Calculated properties

formula & space group & lab value & theory & remark & result \\
\hline
ZnO (10-10) [P6_3mc] on a SiO2 (110) [I-42d] substrate & - & - & r2SCAN+rVV10 & - & work of separation 0.90 J/m^2; interface dipole barrier -0.28 eV \\
BaCu2S2 & Pnma & band gap = 2.3 eV (α) & GW (G0W0@r2SCAN) & - & theoretical E_gap 2.16 eV \\
CaHCl (001) [P4/nmm]/ZnGa2O4 (100) [Fd-3m] & - & - & r2SCAN+rVV10 with HSE06 band edges & this method missed its lab check & valence band offset E_v(CaHCl) − E_v(ZnGa2O4) -0.48 eV; conduction band offset E_c(CaHCl) − E_c(ZnGa2O4) 0.03 eV \\
tetragonal CoCuFe2N & #123 & - & r2SCAN + spin-orbit coupling & - & magnetic anisotropy constant K 1.31 MJ/m³; magneto-crystalline anisotropy energy E_MCA 0.15 meV per magnetic atom; μ₀H_a 2.2 T; magnetic hardness parameter κ 0.85 \\